Computed values

With PET-OMat-S (machine-learned potential), we obtain for La2RuAlO6 (space group P4/mmm) an elastic constant C44 of 44.97 GPa, a Poisson's ratio (Hill average) of 0.333, a longitudinal speed of sound in a polycrystal of 6.349 km/s, a transverse speed of sound in a polycrystal of 3.181 km/s and an elastic Debye temperature of 466.7 K.
Calculations on ordered In0.5Ga0.5As (space group P3m1) with DFT (PBE) (remark: doubtful) yield an elastic constant C44 of 24.89 GPa, a Poisson's ratio (Hill average) of 0.277, a Vickers hardness (empirical estimate) of 4.174 GPa, a longitudinal speed of sound in a polycrystal of 4.151 km/s, a transverse speed of sound in a polycrystal of 2.306 km/s and an elastic Debye temperature of 255.8 K.
Calculations on RhCuAl4 (space group P4/mmm) with MACE-MPA-0 (machine-learned potential) yield an elastic constant C44 of 48.81 GPa, a Poisson's ratio (Hill average) of 0.292, a longitudinal speed of sound in a polycrystal of 6.306 km/s, a transverse speed of sound in a polycrystal of 3.416 km/s and an elastic Debye temperature of 444.7 K.
Calculations on NbRuMo (space group P3m1) with MACE-MPA-0 (machine-learned potential) yield an elastic constant C44 of 71.78 GPa, a Poisson's ratio (Hill average) of 0.380, a longitudinal speed of sound in a polycrystal of 5.953 km/s, a transverse speed of sound in a polycrystal of 2.620 km/s and an elastic Debye temperature of 349.6 K.
With DFT (PBE), we obtain for beta-LiPb an elastic constant C44 of 14.72 GPa, a Poisson's ratio (Hill average) of 0.329, a longitudinal speed of sound in a polycrystal of 2.515 km/s, a transverse speed of sound in a polycrystal of 1.270 km/s and an elastic Debye temperature of 149.7 K.
Calculations on ordered HgSe0.75Te0.25 (space group P3m1) (in the Cd4Se3Te lattice) with DFT (PBEsol) yield an elastic constant C44 of 10.57 GPa, a Poisson's ratio (Hill average) of 0.393, a longitudinal speed of sound in a polycrystal of 2.925 km/s, a transverse speed of sound in a polycrystal of 1.228 km/s and an elastic Debye temperature of 133.7 K.
With MACE-MPA-0 (machine-learned potential), we obtain for Mg2TiZrO6 (space group R3) an elastic constant C44 of 68.58 GPa, a Poisson's ratio (Hill average) of 0.279, a longitudinal speed of sound in a polycrystal of 7.692 km/s, a transverse speed of sound in a polycrystal of 4.256 km/s and an elastic Debye temperature of 628.7 K.
With revPBE, we obtain for rock-salt TiN (space group Fm-3m) an elastic constant C44 of 161.6 GPa, a Poisson's ratio (Hill average) of 0.223, a longitudinal speed of sound in a polycrystal of 9.853 km/s, a transverse speed of sound in a polycrystal of 5.880 km/s and an elastic Debye temperature of 907.1 K. When it is measured, the C44 is 163 GPa (cubic), the Poisson's ratio is 0.19 (polycrystal, 298 K), the longitudinal speed of sound is 9.4 km/s (Brillouin scattering), the transverse speed of sound is 5.72 km/s (Brillouin scattering) and the Debye temperature is 636 K (B1, calorimetric, computed per mole of metal atoms only, low-temperature specific heat).
Calculations on Fe2Co4InAl (space group R-3m) with MACE-MPA-0 (machine-learned potential) yield an elastic constant C44 of 74.10 GPa.
With MACE-MPA-0 (machine-learned potential), we obtain for HfW2CN2 (space group P-3m1) an elastic constant C44 of 72.45 GPa.
With PET-OMAD-S (machine-learned potential), we obtain for wurtzite indium arsenide an elastic constant C44 of 21.40 GPa, a Poisson's ratio (Hill average) of 0.299, a Vickers hardness (empirical estimate) of 3.671 GPa, a longitudinal speed of sound in a polycrystal of 3.901 km/s, a transverse speed of sound in a polycrystal of 2.089 km/s and an elastic Debye temperature of 228.0 K. When InAs (F-43m) is measured, the Poisson's ratio is 0.3, the Knoop hardness is 330 kgf/mm² (298 K), the longitudinal speed of sound is 4.2 km/s and the transverse speed of sound is 2.35 km/s. When InAs (cubic, F-43m) is measured, the Debye temperature is 248 K (300 K).
Calculations on ordered AlP0.5As0.5 (space group R3m) with PET-OMat-S (machine-learned potential) yield an elastic constant C44 of 37.73 GPa.
With PET-OMAD-S (machine-learned potential), we obtain for ordered Sc0.5Al0.5N (space group R-3m) (in the InAlN2 lattice) an elastic constant C44 of 92.57 GPa, a Poisson's ratio (Hill average) of 0.218, a longitudinal speed of sound in a polycrystal of 8.935 km/s, a transverse speed of sound in a polycrystal of 5.363 km/s and an elastic Debye temperature of 809.7 K.
Calculations on Au4NBr (space group P-43m) with DFT (LDA) yield an elastic constant C44 of 0.94 GPa, a Poisson's ratio (Hill average) of 0.495, a longitudinal speed of sound in a polycrystal of 2.818 km/s, a transverse speed of sound in a polycrystal of 0.292 km/s and an elastic Debye temperature of 35.56 K.
With SevenNet-0 (machine-learned potential), we obtain for Mg4Zn3O7 (space group R-3m) an elastic constant C44 of 58.01 GPa, a Poisson's ratio (Hill average) of 0.302, a longitudinal speed of sound in a polycrystal of 7.095 km/s, a transverse speed of sound in a polycrystal of 3.780 km/s and an elastic Debye temperature of 586.0 K.
With MACE-MPA-0 (machine-learned potential), we obtain for Sn3N4 (space group P31c) an elastic constant C44 of 38.03 GPa.